Simulation summary

Calculations on the reaction Si-N + H2 → Si-H + H-N of one molecule with one Si-N bond in Si<sub>4</sub>O<sub>5</sub>N<sub>2</sub> in non-crystalline form (after reaction, 1.71 Å bond chosen as representative, attacked site SiO_1N_3, leaving N bound to 3 Si at 113° and 119° to the reacting bond) with r²SCAN+rVV10 (remark: a learned potential made the glass; the attacked bond doesn't fully break) yield a leaving-group distance d(Si–N_lg) at the attacked Si of 1.95 Å, an internuclear distance r between the target silicon and the molecule's hydrogen atom that attacks it of 1.51 Å, an interatomic distance between the reacting molecule's attacking H and the migrating H of 2.05 Å and an interatomic distance between the departing N and the migrating H of 1.03 Å.